Simulation summary

Q: What does r2SCAN give for neutral V_Li in Ga2LiRh in Fm-3m (64-atom supercell, referenced to the pure elements) (remark: doubtful)?
A: The E_form is 0.63 eV.

Q: What does SOGGA give for neutral V_Y in S3Sr2Y in P-3m1 (24-atom supercell, referenced to the pure elements) (remark: doubtful: it includes the strain energy of another functional's geometry)?
A: The E_form is 2.44 eV.